{"compound": "ordered Ge0.25Si0.75", "space_group": "P-4m2", "system": "biaxial ε_∥ = +3.6%, (100) plane", "method": "Tersoff (force field)", "energy relative to the unstrained cell [meV/atom]": 30.20, "mean in-plane stress, positive in tension [GPa]": 6.178}
{"compound": "TaNbW2", "space_group": "P2/m", "method": "WC", "density of states within about 0.4 eV of the Fermi level [states/eV per atom]": 0.688}
{"compound": "ordered Mg0.5Zn0.5Al2O4", "space_group": "F-43m", "system": "biaxial ε_∥ = +0.75%, (111) plane", "method": "rigid-ion Morse (force field)", "energy relative to the unstrained cell [meV/atom]": 1.376, "mean in-plane stress, positive in tension [GPa]": 3.116}
{"compound": "Ru", "system": "biaxial ε_∥ = +1.5%, (0001) plane", "method": "DFT-PBEsol", "density of states within about 0.2 eV of the Fermi level [states/eV per atom]": 0.784, "mean Fermi velocity [10⁵ m/s]": 6.810, "energy relative to the unstrained cell [meV/atom]": 11.53, "mean in-plane stress, positive in tension [GPa]": 9.737}
{"compound": "ordered MoS1.5Te0.5", "space_group": "P-6m2", "system": "biaxial ε_∥ = +2%, (0001) plane", "method": "PBE+D3(BJ)", "strain normal to the (0001) plane [%]": -0.710}
{"compound": "B4N3P", "space_group": "Amm2", "method": "GFN1-xTB (tight binding)", "shear modulus (Hill average) [GPa]": 231.9, "Young's modulus (Hill average) [GPa]": 548.2, "Poisson's ratio (Hill average)": 0.182, "Vickers hardness (empirical estimate) [GPa]": 35.02, "longitudinal speed of sound in a polycrystal [km/s]": 13.57, "transverse speed of sound in a polycrystal [km/s]": 8.461}
{"compound": "AlAs2B", "space_group": "P-3m1", "method": "PBE+D3(BJ)", "density [g/cm³]": 4.439, "mean distance to the nearest neighbour [Å]": 2.171, "lattice constant a [Å]": 3.407, "mean distance from the As site to its 3 nearest neighbours [Å]": 2.261}
{"compound": "SrPbSe2", "space_group": "R-3m", "method": "DFT (LDA)", "elastic Debye temperature [K]": 230.6}
{"compound": "C5Si3", "space_group": "P-43m", "method": "DFT-PBE", "lowest optical phonon at the zone centre (negative if imaginary) [cm⁻¹]": 378.2}
{"compound": "BiO5P", "space_group": "Cc", "method": "MACE-MPA-0 (machine-learned potential)", "lowest optical phonon at the zone centre (negative if imaginary) [cm⁻¹]": 49.04}
{"compound": "Cl6KPSn2", "space_group": "P4/mmm", "method": "PET-OMAD-S (machine-learned potential)", "remark": "without LO-TO splitting", "highest zone-center phonon frequency [cm-1]": 206}
{"compound": "Pb3Si5", "space_group": "P3m1", "system": "shear strain of +1.5% between the [11-20] and [1-100] directions", "method": "DFT (LDA)", "density of states within about 0.2 eV of the Fermi level [states/eV per atom]": 0.264, "energy relative to the unstrained cell [meV/atom]": 0.336, "shear stress [GPa]": 0.373}